DFT results

Compound & System & Theory & Remark & Bond distance of the new Si-O bond in the product state [Å] \\
\hline
a-SiO2 surface, OH coverage 4.1 nm⁻² & reaction O-H* + O-Si(SiCl3)Cl2* → (O)2Si(SiCl3)Cl* + HCl (later ligand exchange; following O-H* + Si2Cl6 → O-Si(SiCl3)Cl2* + HCl; the grafted Si is bonded to one O of the surface; SiCl3 = trichlorosilyl), lateral cell area of 1.45 nm² & r2SCAN+rVV10 & may be largely strain; one patch of a glass that a learned potential made & 1.64 \\